Computed values

With r2SCAN+rVV10, we obtain for the reaction PH3(g) → PH2* + H* (dissociative adsorption) at two bonded surface atoms (bare Si and bare Si) on Si(110) surface with all other surface sites capped by H (surface cell area 1.25 nm²) (remark: not checked against measurements) an adsorption energy before reaction (negative if bound) of -1.12 eV and a reaction energy (from the separated reactants to the product) of -2.45 eV.

Calculations on the reaction HfCp(NMe2)3 → Hf(C5H5)(NMe2)2* + NMe2* (dissociative adsorption) on bare monoclinic HfO2(-111) (1.31 nm² cell) with ωB97M-V//r2SCAN+rVV10 (remark: not checked against measurements; a more strongly bound state lies off this path) yield an adsorption energy before reaction (negative if bound) of -3.22 eV.

Calculations on the reaction O-SiH(NMe2)2* + N2O → O-Si(NMe2)2(OH)* + N2 (oxidant's insertion; following O-H* + SiH(NMe2)3 → O-SiH(NMe2)2* + HNMe2; the grafted Si is bonded to one O of the surface) on α-cristobalite SiO2(101) surface with a single-silanol density of 4.9 nm⁻² (surface cell area 1.63 nm²) with HSE06-D3(BJ)//r2SCAN+rVV10 (remark: not checked against measurements) yield an adsorption energy before reaction (negative if bound) of -0.31 eV, a reaction energy (from the separated reactants to the separated products) of -4.09 eV, a reaction energy (from the separated reactants to the separated products, at the best site found) of -4.28 eV, a reaction energy (from the separated reactants to the adsorbed products, before desorption) of -4.25 eV and a desorption energy of the gaseous product of 0.17 eV.

With HSE06-D3(BJ)//r2SCAN+rVV10, we obtain for the reaction PH3(g) → PH2* + H* (dissociative adsorption) at the two atoms of one dimer (bare As and bare As) on bare c(4×4)β-reconstructed GaAs(001) surface (middle dimer in its block, cell area 1.28 nm²) (remark: not checked against measurements) an adsorption energy before reaction (negative if bound) of -0.40 eV.

Calculations on the etch step PF3(g) → F (on 1 Ti) + PF2 (on 1 O and 1 Ti) (PF3 breaking its P-F bond) on pristine (101) facet of anatase TiO2 (1.16 nm² supercell) with HSE06-D3(BJ)//r2SCAN+rVV10 (remark: not checked against measurements) yield an adsorption energy before reaction (negative if bound) of -0.51 eV and a reaction energy (from the separated reactants to the product) of -1.16 eV.

Calculations on the ligand transfer O* + NbF5 → O-NbF4* + F*, which hands F to a top Al atom (originally bonded to 3 O) on clean amorphous Al2O3 surface (surface unit cell of 1.11 nm²) with rev-vdW-DF2//r2SCAN+rVV10 (remark: not checked against measurements; a ligand has nearly transferred in the adsorbed state; one patch of a glass that a learned potential made; other bonds change too) yield an adsorption energy before reaction (negative if bound) of -2.68 eV.

With RPBE//r2SCAN+rVV10, we obtain for the reaction SiH2Cl2(g) → SiH2Cl* + Cl* (dissociative adsorption; the two halves go to facing atoms of two dimer rows) at whichever two nearby dimer atoms give the lowest path (bare Ge and bare Ge) on clean Ge(001)-2×1, strained by −1.5% in its plane (2.48 nm² cell) (remark: not checked against measurements) an adsorption energy before reaction (negative if bound) of 0.24 eV, a reaction energy (from the separated reactants to the product) of -0.29 eV and a reaction energy (from the separated reactants to the product, at the best site found) of -0.26 eV.

With RPBE//r2SCAN+rVV10, we obtain for the reaction Si2H6(g) → SiH3* + SiH3* (dissociative adsorption) at the two atoms of one dimer (bare Si and bare Si) on hydrogen-covered Si(001)-(2×1) surface, apart from the reaction site, with one germanium atom in the nearest equivalent top-layer site that has no bond to the reaction site (surface cell area 2.36 nm²) (remark: not checked against measurements) an adsorption energy before reaction (negative if bound) of 0.17 eV and a reaction energy (from the separated reactants to the product) of -1.89 eV.

With HSE06-D3(BJ)//r2SCAN+rVV10 with a CCSD(T) cluster correction, we obtain for the etch step (*N)Si(OH)3 + H2O(g) → *NH + Si(OH)4(g) (H2O breaking the last Si-N back bond; once the site has reacted with 2 H2O) on a-Si3N4 with 4.3 NH2/nm² and 4.3 NH/nm² (Si center with bond distances of 1.62, 1.64 and 1.64 Å to O and 1.75 Å to N before reaction, 1.75 Å bond cleaved, 1.16 nm² simulation cell) (remark: not checked against measurements; one patch of a glass that a learned potential made; one site of one small amorphous model; the surface is metastable, as it has a lower form) an adsorption energy before reaction (negative if bound) of -0.45 eV.

With r2SCAN+rVV10, we obtain for the reaction SiH2Cl2 → SiH2Cl* + Cl* (dissociative adsorption) on bare Rh(111) (0.99 nm² cell) (remark: not checked against measurements; r2SCAN+rVV10's magnetism here may be an artefact) an adsorption energy before reaction (negative if bound) of -0.67 eV.